Computed values

* amorphous indium gallium zinc oxide with an atomic ratio of In:Ga:Zn = 1:1:2, O atom (bonded to 2 Ga and 1 Zn at 1.79 to 1.94 Å), quenched sample no. 1, free of defects: LAK on r2SCAN geometries (remark: such values missed their lab check; a learned potential made the glass) nuclear quadrupole coupling constant C_Q of ¹⁷O 4.04 MHz
* amorphous indium gallium zinc oxide with an atomic ratio of In:Ga:Zn = 2:3:1, O atom (bonded to 3 Ga; 3.90 Å from the defect) at an O vacancy (charge +2; the missing O was bonded to 1 In and 2 Ga; nearest metals In at 2.2 Å, Ga at 2.2 Å, Ga at 2.3 Å, In at 3.4 Å and Zn at 3.4 Å): r2SCAN (remark: such values missed their lab check; a learned potential made the glass) nuclear quadrupole coupling constant C_Q of ¹⁷O 5.41 MHz, quadrupole asymmetry parameter η 0.36
* amorphous In-Ga-Zn oxide (In:Ga:Zn = 3:1:1), O atom (bonded to 3 In; to 3 In and 1 Ga without the defect; 1.75 Å from the defect) at interstitial H (charge -1; as a hydroxyl; nearest metals Ga at 2.5 Å, In at 2.7 Å, In at 3.0 Å, In at 3.0 Å and In at 3.3 Å): LAK on r2SCAN geometries (remark: such values missed their lab check; a learned potential made the glass; it may ionize in a larger cell; metals trap two of the electrons, and in HSE06 such forms are almost never as stable as charge +1; includes a lasting rearrangement of the glass) nuclear quadrupole coupling constant C_Q of ¹⁷O 3.14 MHz
* In₂O₃ in the amorphous phase, O atom (bonded to 3 In; 3.81 Å from the defect) (the higher in coupling of 2 such) at interstitial H (charge -1; as a hydroxyl; nearest metals In at 2.6 Å, In at 2.7 Å, In at 2.8 Å, In at 2.8 Å and In at 3.1 Å): HSE06 on r2SCAN geometries (remark: such values missed their lab check; a learned potential made the glass; it may ionize in a larger cell; metals trap two of the electrons, and in HSE06 such forms are almost never as stable as charge +1; includes a lasting rearrangement of the glass) nuclear quadrupole coupling constant C_Q of ¹⁷O 4.93 MHz
* InGaZnO₄ in the amorphous phase, O atom (bonded to 1 In, 1 Ga and 1 Zn; to 2 In, 1 Ga and 1 Zn without the defect; 2.99 Å from the defect) at interstitial H (charge -1; as a hydroxyl; nearest metals Ga at 2.3 Å, Ga at 2.5 Å, Zn at 2.8 Å, In at 2.9 Å and In at 3.0 Å): LAK on r2SCAN geometries (remark: such values missed their lab check; a learned potential made the glass; it may ionize in a larger cell; metals trap two of the electrons, and in HSE06 such forms are almost never as stable as charge +1; includes a lasting rearrangement of the glass) nuclear quadrupole coupling constant C_Q of ¹⁷O 4.45 MHz
* a-In-Zn-O (cation ratio In:Zn = 1:1), O atom (bonded to 2 In and 2 Zn; 2.86 Å from the defect) at an O vacancy holding one H (charge +1; as H on metal; the missing O was bonded to 2 In and 1 Zn; nearest metals Zn at 1.9 Å, In at 1.9 Å, In at 2.1 Å, Zn at 3.4 Å and Zn at 3.5 Å): r2SCAN (remark: such values missed their lab check; a learned potential made the glass) nuclear quadrupole coupling constant C_Q of ¹⁷O -2.74 MHz, quadrupole asymmetry parameter η 0.76
* amorphous indium gallium zinc oxide with an atomic ratio of In:Ga:Zn = 2:1:1, O atom (bonded to 3 In and 1 Ga; 3.60 Å from the defect) at interstitial H (charge +1; as a hydroxyl; nearest metals Zn at 2.5 Å, Ga at 2.5 Å, In at 2.6 Å, Ga at 2.7 Å and In at 2.8 Å): LAK on r2SCAN geometries (remark: such values missed their lab check; a learned potential made the glass) nuclear quadrupole coupling constant C_Q of ¹⁷O -2.44 MHz
* amorphous indium gallium zinc oxide with an atomic ratio of In:Ga:Zn = 3:1:2, O atom (bonded to 2 In and 1 Ga; 3.13 Å from the defect) at an O vacancy holding one H (charge +1; as H on metal; the missing O was bonded to 2 In and 2 Zn; nearest metals Zn at 1.8 Å, In at 2.1 Å, In at 2.5 Å, Zn at 2.6 Å and In at 3.1 Å): r2SCAN (remark: such values missed their lab check; a learned potential made the glass) nuclear quadrupole coupling constant C_Q of ¹⁷O 5.44 MHz, quadrupole asymmetry parameter η 0.45